Calculated properties

In3AlP2As2 in Pmm2, Pm order; DFT (PBEsol); energy relative to the Pmm2 ordering -2.168 meV/atom
W3MoSe8 in Cmcm; PET-OMat-S (machine-learned potential) (remark: doubtful: it includes the strain energy of another functional's geometry); energy relative to the Pmm2 ordering 0.196 meV/atom